Computed values

With rev-vdW-DF2, we obtain for the reaction NiCl* + H* → Ni* + HCl* on Ni/Si-terminated NiSi(010) (axes b < a < c) (remark: this method puts whole depositions too far uphill) a ΔE of reaction with adsorbates at infinite separation of 1.39 eV.
With optB88-vdW//rev-vdW-DF2, we obtain for the Langmuir–Hinshelwood step Si<sub>2</sub>H<sub>6</sub>* + F* → SiH<sub>3</sub>SiH<sub>2</sub>* + HF* on the (211) surface of Ir precovered with 12.8 F per nm² (A = 1.09 nm²) (remark: not checked against measurements; the layer rearranges into a higher form than its reference, and a lower one may exist; a pose with a barely broken bond is lower; an adsorbed state may be short-lived; it may split as it lands; an adsorbate has partly split) a ΔE of reaction with adsorbates at infinite separation of -1.31 eV.